Simulation summary

r2SCAN gives Sc₆As₃P₂Se (C2/m) a real part of the dielectric function at 633 nm of 10 and an imaginary part of the relative permittivity at 633 nm of 11.

r2SCAN gives CuMgSr (C2/m) a real part of the dielectric function at 633 nm of -9.8 and an imaginary part of the relative permittivity at 633 nm of 9.1.